r2SCAN on r2SCAN+rVV10 geometries gives an O atom (in C2H3O2; bonded to C, and to Al of the surface) of reacted acetic acid (split into C2H3O2 (on Al) and H (on O)) on bare α-Al2O3 (0001) substrate (coverage 0.73 per nm²) (remark: other products may be lower) a Bader charge of O (ground state) of -1.37 e, a Bader charge of O (with the core hole, counting its charge) of -0.76 e and an adsorbate's gain of Bader electrons with the core hole (which overstates the charge transfer) of 0.11. r2SCAN on r2SCAN+rVV10 geometries gives a surface O atom (bonded to Si, and to W of the adsorbate; 0.1 Å above the adsorbate-free surface's top heavy atom) beside the adsorbed product of the step O-H* + WF6 → O-WF5* + HF on α-cristobalite SiO2(101) surface with 4.9 single silanol groups per nm² (coverage 0.61 per nm²) (remark: the product may have lower forms) a Bader charge of O (ground state) of -1.26 e and a Bader charge of O (with the core hole, counting its charge) of -0.77 e. r2SCAN on r2SCAN+rVV10 geometries gives an O atom (bonded to H and C; donating an H bond to O) of intact adsorbed acetylacetone (enol) on OH-terminated amorphous HfO2 (6.7 OH nm⁻²) (coverage 0.84 per nm²) (remark: one small patch, and a learned potential made the glass) a Bader charge of O (ground state) of -1.23 e, a Bader charge of O (with the core hole, counting its charge) of -0.79 e and an adsorbate's gain of Bader electrons with the core hole (which overstates the charge transfer) of 0.11. r2SCAN predicts that a pair made of S on the O site and an O monovacancy (S(O)–V(O)) in B4 zinc oxide (charge 0, atom: O with 4 Zn at 1.96 to 1.97 Å, 3.3 Å from the defect) has a Bader charge of O (ground state) of -1.27 e and a change in the Bader charge of O (from the perfect crystal) of 0.00 e. r2SCAN gives a pair made of an O monovacancy and a Zr monovacancy (V(O)–V(Zr)) in m-zirconia (charge -2, on the O site with 3 Zr at 2.05 to 2.16 Å) a Bader charge of O (one atom 2.2 Å from the defect's centre) of -1.22 e, a Bader charge of O (one atom 2.3 Å from the defect's centre) of -1.21 e, a Bader charge of O (one atom 2.5 Å from the defect's centre) of -1.28 e, a Bader charge of O (one atom 2.6 Å from the defect's centre) of -1.28 e, a Bader charge of Zr (one atom 2.7 Å from the defect's centre) of 2.60 e and a Bader charge of O (one atom 3.0 Å from the defect's centre) of -1.32 e. r2SCAN predicts that P on O's site in bixbyite In2O3 (Ia-3) (charge +1) has a Bader charge of O (one atom 4.4 Å from the defect's centre) of -1.27 e. r2SCAN on r2SCAN+rVV10 geometries gives a surface O atom (bonded to 3 Ru, and to Al of the adsorbate; 0.1 Å above the adsorbate-free surface's top heavy atom) beside intact adsorbed AlH3(NMe3) on Ru(0001), with a quarter layer of O in hcp hollows (2×2) (coverage 0.99 per nm²) (remark: at best metastable, as a reacted form is lower) a Bader charge of O (ground state) of -1.11 e and a Bader charge of O (with the core hole, counting its charge) of -0.79 e. r2SCAN gives a pair made of Al on the Ga site and a native O interstitial (Al(Ga)–O(i)) in InGaZnO4 (IGZO) (P2/m) (Ga and Zn ordered in rows, charge 0, on the O site with 1 Ga at 1.94 Å and 3 In at 2.21 to 2.23 Å, atom: O with 1 O at 1.45 Å, 1 Al at 1.83 Å and 1 In at 2.19 Å, part of the defect) a Bader charge of O (ground state) of -0.80 e. r2SCAN predicts that Sn on the Y site (Sn(Y)) in cubic yttrium oxide (charge +1, on the Y site with 6 O at 2.28 Å, atom: O with 1 Sn at 2.12 Å and 3 Y at 2.30 to 2.38 Å, 2.1 Å from the defect) has a Bader charge of O (ground state) of -1.42 e and a change in the Bader charge of O (from the perfect crystal) of 0.05 e. r2SCAN predicts that a pair made of W on the Hf site and a native O interstitial (W(Hf)–O(i)) in ordered Hf0.5Zr0.5O2 (Pc) (polar orthorhombic phase, Hf and Zr in alternate (001) planes, charge +2, on the O site with 2 Zr at 2.04 to 2.16 Å and 1 Hf at 2.13 Å, atom: O with 1 O at 1.44 Å, 2 Zr at 2.11 to 2.15 Å and 1 Hf at 2.70 Å, part of the defect) has a Bader charge of O (ground state) of -0.68 e. r2SCAN predicts that Si on the La site (Si(La)) in hexagonal lanthanum oxide (P-3m1) (charge +1, atom: O with 1 Si at 1.65 Å and 3 La at 2.66 to 2.81 Å, 1.6 Å from the defect) has a Bader charge of O (ground state) of -1.56 e and a change in the Bader charge of O (from the perfect crystal) of -0.20 e.